Calculated properties

We ran r2SCAN + one-dimensional multiphonon theory with HSE06 coupling on a pair made of phosphorus on the nitrogen site and interstitial gallium (P(N)–Ga(i)) in wurtzite GaN (overall spin moment 1 μB when the defect charge is +2, 0 μB when it is +1) (remark: one charge is never the lowest (negative U); depends on where the coupling is taken; such values missed their lab check badly, and real capture can be far faster) and found that its direct multiphonon capture cross-section at 300 K (hole capture at charge +1) is 3.8e-18 cm².
We ran HSE06 + one-dimensional multiphonon theory on vanadium on the zinc site in B4 ZnO (overall spin moment 0 μB when the defect charge is +3, 1 μB when it is +2) (remark: other routes probably dominate; depends on where the coupling is taken; such values missed their lab check badly, and real capture can be far faster) and found that its direct multiphonon capture cross-section at 300 K (electron capture at charge +3) is 1.9e-18 cm², its direct multiphonon capture cross-section at 150 K (electron capture at charge +3) is 1.9e-18 cm², its direct multiphonon capture cross-section at 450 K (electron capture at charge +3) is 2.2e-18 cm², its direct multiphonon capture coefficient at 300 K (electron capture at charge +3) is 4.5e-11 cm³/s and its activation energy of the capture cross-section near 300 K (electron capture at charge +3) is 0.01 eV.
We ran r2SCAN + one-dimensional multiphonon theory with HSE06 coupling on Bi on Al's site in alpha-Al2O3 (space group R-3c) (net spin 1 μB at charge -1 and 0 μB at charge -2) (remark: such values missed their lab check badly, and real capture can be far faster) and found that its direct multiphonon capture cross-section at 300 K (electron capture at charge -1) is 1.3e-19 cm².
We ran HSE06 + one-dimensional multiphonon theory on C on O's site next to interstitial H in HfZrO4 (space group Pc) (on the O site with 2 Hf + 1 Zr neighbours at a mean 2.11 Å, net spin 1 μB at charge +2 and 0 μB at charge +1, in a metastable form at charge +1) (remark: it has rearranged away from the named sites; one charge is never the lowest (negative U); the host also self-traps holes; depends on where the coupling is taken; such values missed their lab check badly, and real capture can be far faster) and found that its direct multiphonon capture cross-section at 300 K (hole capture at charge +1) is 1.1e-20 cm², its direct multiphonon capture cross-section at 150 K (hole capture at charge +1) is 7.2e-22 cm², its direct multiphonon capture cross-section at 450 K (hole capture at charge +1) is 9.2e-20 cm², its direct multiphonon capture coefficient at 300 K (hole capture at charge +1) is 8.4e-14 cm³/s and its activation energy of the capture cross-section near 300 K (hole capture at charge +1) is 0.13 eV.
We ran r2SCAN + one-dimensional multiphonon theory with HSE06 coupling on a pair made of an interstitial hydrogen atom and interstitial oxygen (H(i)–O(i)) in β-Ga2O3 (space group C2/m) (total magnetization (μB): 1 for q = 0, 0 for q = -1, metastable minimum for q = 0) (remark: one charge is never the lowest (negative U); the host also self-traps holes; from an extrapolated curve; near or past the s-wave limit, so it only shows fast capture; such values missed their lab check badly, and real capture can be far faster) and found that its direct multiphonon capture cross-section at 300 K (hole capture at charge -1) is 3e-12 cm².
When cobalt on the lanthanum site (Co(La)) in A-type La2O3 (overall spin moment 4 μB when the defect charge is 0, 3 μB when it is -1) is calculated with DD-r2SCAN + one-dimensional multiphonon theory with HSE06 coupling (remark: depends on where the coupling is taken; such values missed their lab check badly, and real capture can be far faster), the direct multiphonon capture cross-section at 300 K (electron capture at charge 0) is 2.4e-24 cm².
When Mo on In's site next to a vacancy of In in bixbyite In2O3 (space group Ia-3) (on the In site with 6 O neighbours at a mean 2.19 Å and the In site with 6 O neighbours at a mean 2.19 Å, net spin 0 μB at charge +2 and 1 μB at charge +1, in a metastable form at charge +1) is calculated with r2SCAN + one-dimensional multiphonon theory with HSE06 coupling (remark: one charge is never the lowest (negative U); from an extrapolated curve; other routes probably dominate; such values missed their lab check badly, and real capture can be far faster), the direct multiphonon capture cross-section at 300 K (electron capture at charge +2) is 2.1e-19 cm².
We ran HISS + one-dimensional multiphonon theory with HSE06 coupling on Zn on B's site in BN (space group F-43m) (net spin 1 μB at charge 0 and 0 μB at charge -1) (remark: from an extrapolated curve; near or past the s-wave limit, so it only shows fast capture; such values missed their lab check badly, and real capture can be far faster) and found that its direct multiphonon capture cross-section at 300 K (hole capture at charge -1) is 2.8e-14 cm².
When S on As's site next to interstitial H in zinc-blende GaAs (space group F-43m) (net spin 0 μB at charge +2 and 1 μB at charge +1, in a metastable form at charge +2) is calculated with DD-r2SCAN + one-dimensional multiphonon theory with HSE06 coupling (remark: one charge is never the lowest (negative U); the pair isn't bound at some charges; the carrier changes its orbital on the way; depends on where the coupling is taken; such values missed their lab check badly, and real capture can be far faster), the direct multiphonon capture cross-section at 300 K (hole capture at charge +1) is 4.7e-17 cm².
When a pair made of calcium on the aluminum site and an aluminum vacancy defect (Ca(Al)–Vac(Al)) in w-AlN (total magnetization (μB): 2 for q = -2, 1 for q = -3, metastable minimum for q = -2) is calculated with DD-r2SCAN + one-dimensional multiphonon theory with HSE06 coupling (remark: the pair isn't bound at some charges; the carrier changes its orbital on the way; from an extrapolated curve; other routes probably dominate; such values missed their lab check badly, and real capture can be far faster), the direct multiphonon capture cross-section at 300 K (hole capture at charge -3) is 3.6e-24 cm².
We ran DD-r2SCAN + one-dimensional multiphonon theory with HSE06 coupling on nitrogen on the oxygen site (N(O)) in zircon-type HfSiO4 (total magnetization (μB): 2 for q = +3, 1 for q = +2, metastable minimum for q = +2) (remark: one charge is never the lowest (negative U); the same atoms are lower as another defect; the spin is unsure; the repulsion is overstated; such values missed their lab check badly, and real capture can be far faster) and found that its direct multiphonon capture cross-section at 300 K (hole capture at charge +2) is 4.8e-22 cm².
When an interstitial hydrogen atom (H(i)) in zinc-blende ZnS (space group F-43m) (overall spin moment 1 μB when the defect charge is 0, 0 μB when it is -1) is calculated with HSE06 + one-dimensional multiphonon theory (remark: one charge is never the lowest (negative U); from an extrapolated curve; other routes probably dominate; such values missed their lab check badly, and real capture can be far faster), the direct multiphonon capture cross-section at 300 K (hole capture at charge -1) is 6e-19 cm², the direct multiphonon capture cross-section at 150 K (hole capture at charge -1) is 2.6e-20 cm², the direct multiphonon capture cross-section at 450 K (hole capture at charge -1) is 5.4e-18 cm², the direct multiphonon capture coefficient at 300 K (hole capture at charge -1) is 6.9e-12 cm³/s and the activation energy of the capture cross-section near 300 K (hole capture at charge -1) is 0.14 eV.
When silver on the magnesium site (Ag(Mg)) in periclase (MgO) (overall spin moment 1 μB when the defect charge is 0, 0 μB when it is -1) is calculated with r2SCAN + one-dimensional multiphonon theory with HSE06 coupling (remark: from an extrapolated curve; other routes probably dominate; depends on where the coupling is taken; such values missed their lab check badly, and real capture can be far faster), the direct multiphonon capture cross-section at 300 K (hole capture at charge -1) is 3.2e-20 cm².
When Si on Hf's site next to Si on Hf's site in monoclinic HfO2 (space group P21/c) (net spin 1 μB at charge +1 and 0 μB at charge 0) is calculated with HSE06 + one-dimensional multiphonon theory (remark: the host also self-traps holes; from an extrapolated curve; such values missed their lab check badly, and real capture can be far faster), the direct multiphonon capture cross-section at 300 K (hole capture at charge 0) is 9.1e-16 cm², the direct multiphonon capture cross-section at 150 K (hole capture at charge 0) is 1.2e-15 cm², the direct multiphonon capture cross-section at 450 K (hole capture at charge 0) is 7.6e-16 cm², the direct multiphonon capture coefficient at 300 K (hole capture at charge 0) is 6e-09 cm³/s and the activation energy of the capture cross-section near 300 K (hole capture at charge 0) is -0.01 eV.
We ran HISS + one-dimensional multiphonon theory with HSE06 coupling on a pair made of carbon on the silicon site and titanium on the silicon site (C(Si)–Ti(Si)) in beta-Si3N4 (total magnetization (μB): 1 for q = +1, 0 for q = 0, metastable minimum for q = 0) (remark: such values missed their lab check badly, and real capture can be far faster) and found that its direct multiphonon capture cross-section at 300 K (hole capture at charge 0) is 1.2e-15 cm².
When a pair made of a substitutional antimony impurity and interstitial silicon (Sb(Si)–Si(i)) in diamond cubic Si (total magnetization (μB): 0 for q = +1, 1 for q = 0, metastable minimum for q = +1) is calculated with HISS + one-dimensional multiphonon theory with HSE06 coupling (remark: it has rearranged away from the named sites; other routes probably dominate; such values missed their lab check badly, and real capture can be far faster), the direct multiphonon capture cross-section at 300 K (hole capture at charge 0) is 1.9e-23 cm².
We ran r2SCAN + one-dimensional multiphonon theory with HSE06 coupling on rhodium on the titanium site (Rh(Ti)) in antiferrodistortive SrTiO3 (overall spin moment 3 μB when the defect charge is +2, 2 μB when it is +1) (remark: the carrier changes its orbital on the way; depends on the cell's size; may include a distortion of the host itself; from an extrapolated curve; other routes probably dominate; such values missed their lab check badly, and real capture can be far faster) and found that its direct multiphonon capture cross-section at 300 K (electron capture at charge +2) is 5.2e-21 cm².
We ran HISS + one-dimensional multiphonon theory with HSE06 coupling on a germanium vacancy defect (Vac(Ge)) in alpha-quartz GeO2 (space group P3_121) (total magnetization (μB): 0 for q = 0, 1 for q = -1, metastable minimum for q = -1) (remark: one charge is never the lowest (negative U); such values missed their lab check badly, and real capture can be far faster) and found that its direct multiphonon capture cross-section at 300 K (electron capture at charge 0) is 3e-16 cm².
We ran HISS + one-dimensional multiphonon theory with HSE06 coupling on Sn on Ga's site next to a vacancy of Zn in InGaZnO4 (space group P2/m) (with its cations ordered, net spin 1 μB at charge +2 and 0 μB at charge +1) (remark: one charge is never the lowest (negative U); other routes probably dominate; such values missed their lab check badly, and real capture can be far faster) and found that its direct multiphonon capture cross-section at 300 K (electron capture at charge +2) is 2.3e-15 cm².
We ran HSE06 + one-dimensional multiphonon theory on a pair made of arsenic on the silicon site and a silicon vacancy defect (As(Si)–Vac(Si)) in 4H-SiC (space group P6_3mc) (h and k Si sites, moment 3 μB for q = 0 and 2 μB for q = -1, metastable structure for q = -1) (remark: the same atoms are lower as another defect; the spin is unsure; other routes probably dominate; such values missed their lab check badly, and real capture can be far faster) and found that its direct multiphonon capture cross-section at 300 K (electron capture at charge 0) is 1.5e-21 cm², its direct multiphonon capture cross-section at 150 K (electron capture at charge 0) is 1.5e-21 cm², its direct multiphonon capture cross-section at 450 K (electron capture at charge 0) is 2.3e-21 cm², its direct multiphonon capture coefficient at 300 K (electron capture at charge 0) is 3e-14 cm³/s, its activation energy of the capture cross-section near 300 K (electron capture at charge 0) is 0.01 eV and its direct multiphonon capture cross-section at 300 K (hole capture at charge -1) is 4.7e-23 cm².
When an interstitial carbon atom (C(i)) in m-ZrO2 (total magnetization (μB): 1 for q = -1, 0 for q = -2, metastable minimum for q = -1) is calculated with DD-r2SCAN + one-dimensional multiphonon theory with HSE06 coupling (remark: one charge is never the lowest (negative U); depends on where the coupling is taken; such values missed their lab check badly, and real capture can be far faster), the direct multiphonon capture cross-section at 300 K (electron capture at charge -1) is 5e-20 cm².
When ruthenium on the indium site (Ru(In)) in zinc-blende InP (overall spin moment 0 μB when the defect charge is +1, 1 μB when it is 0) is calculated with DD-r2SCAN + one-dimensional multiphonon theory with HSE06 coupling (remark: from an extrapolated curve; other routes probably dominate; such values missed their lab check badly, and real capture can be far faster), the direct multiphonon capture cross-section at 300 K (electron capture at charge +1) is 3.1e-19 cm².
We ran HISS + one-dimensional multiphonon theory with HSE06 coupling on silver on the tin site (Ag(Sn)) in rutile SnO2 (space group P4_2/mnm) (overall spin moment 2 μB when the defect charge is -1, 1 μB when it is -2) (remark: depends on where the coupling is taken; such values missed their lab check badly, and real capture can be far faster) and found that its direct multiphonon capture cross-section at 300 K (electron capture at charge -1) is 1.6e-17 cm².
When a pair made of a substitutional aluminum impurity and a substitutional nitrogen impurity (Al(Ge)–N(Ge)) in diamond-cubic Ge (overall spin moment 1 μB when the defect charge is -1, 0 μB when it is -2) is calculated with r2SCAN + one-dimensional multiphonon theory with HSE06 coupling (remark: one charge is never the lowest (negative U); the carrier changes its orbital on the way; such values missed their lab check badly, and real capture can be far faster), the direct multiphonon capture cross-section at 300 K (electron capture at charge -1) is 1.2e-15 cm².
We ran DD-r2SCAN + one-dimensional multiphonon theory with HSE06 coupling on vanadium on the boron site in cubic BAs (total magnetization (μB): 2 for q = 0, 3 for q = -1, metastable minimum for q = -1) (remark: from an extrapolated curve; such values missed their lab check badly, and real capture can be far faster) and found that its direct multiphonon capture cross-section at 300 K (electron capture at charge 0) is 1.9e-14 cm².
When boron on the beryllium site (B(Be)) in wurtzite BeO (total magnetization (μB): 1 for q = -2, 0 for q = -3, metastable minimum for q = -3) is calculated with r2SCAN + one-dimensional multiphonon theory with HSE06 coupling (remark: it has rearranged away from the named sites; one charge is never the lowest (negative U); the repulsion is overstated; depends on where the coupling is taken; such values missed their lab check badly, and real capture can be far faster), the direct multiphonon capture cross-section at 300 K (electron capture at charge -2) is 2.7e-22 cm².
We ran r2SCAN + one-dimensional multiphonon theory with HSE06 coupling on a pair made of germanium on the silicon site and an interstitial hydrogen atom (Ge(Si)–H(i)) in alpha-quartz SiO2 (overall spin moment 1 μB when the defect charge is 0, 0 μB when it is -1) (remark: it has rearranged away from the named sites; one charge is never the lowest (negative U); from an extrapolated curve; other routes probably dominate; such values missed their lab check badly, and real capture can be far faster) and found that its direct multiphonon capture cross-section at 300 K (hole capture at charge -1) is 5.7e-21 cm².
When Re on Cd's site in zinc-blende CdTe (space group F-43m) (net spin 4 μB at charge +1 and 5 μB at charge 0, in a metastable form at charge +1) is calculated with r2SCAN + one-dimensional multiphonon theory with HSE06 coupling (remark: from an extrapolated curve; such values missed their lab check badly, and real capture can be far faster), the direct multiphonon capture cross-section at 300 K (hole capture at charge 0) is 6.9e-16 cm².